{"compound": "Ba2SrCaS4", "space_group": "Imma", "method": "DFT (r2SCAN)", "effective mass of electrons [m₀]": 0.45}
{"compound": "thallium hexafluoroantimonate (TlSbF6)", "space_group": "R-3", "method": "hybrid DFT (HSE06)", "effective mass of electrons [m₀]": 0.97}
{"compound": "Mo4S5Se2Te", "space_group": "P3m1", "method": "GFN1-xTB (tight binding)", "remark": "doubtful: it relaxed to a cell whose proportions differ from the given one's by over 8%", "effective mass of electrons [m₀]": 0.86}
{"compound": "titanium dichloride (TiCl2)", "space_group": "Fmm2", "system": "-0.5% biaxial strain in the (010) plane", "method": "HSE06+D3", "remark": "doubtful", "effective mass of electrons [m₀]": 0.97}
{"compound": "Cu4I3Cl", "space_group": "P-43m", "system": "-0.5% biaxial strain in the (001) plane", "method": "DFT-PBEsol", "effective mass of electrons [m₀]": 0.16}
{"compound": "LiLa2NbO6", "space_group": "R3", "method": "DFT (r2SCAN)", "remark": "doubtful", "effective mass of electrons [m₀]": 2.12}
{"compound": "Te2Se", "space_group": "P63mc", "system": "+3% uniaxial strain along [0001], other dimensions held", "method": "rev-vdW-DF2", "effective mass of electrons [m₀]": 0.09}
{"compound": "C4H8CuN2O4", "space_group": "P21/c", "system": "at 2 GPa", "method": "rVV10", "remark": "doubtful", "effective mass of electrons [m₀]": 3.84}
{"compound": "Mg2Cd2TeSe3", "space_group": "Cm", "method": "DFT (r2SCAN)", "effective mass of electrons [m₀]": 0.17}
{"compound": "Ag3SO4F", "space_group": "P-43m", "system": "-3.6% biaxial strain in the (001) plane", "method": "hybrid DFT (HSE06)", "effective mass of electrons [m₀]": 0.46}
{"compound": "Zn3Pb5S8", "space_group": "Pm", "method": "mBJ", "effective mass of electrons [m₀]": 0.54}
{"compound": "crystalline borazine (BNH2)", "system": "at 1 GPa", "method": "HSE06+D3(BJ)", "effective mass of electrons [m₀]": 1.46}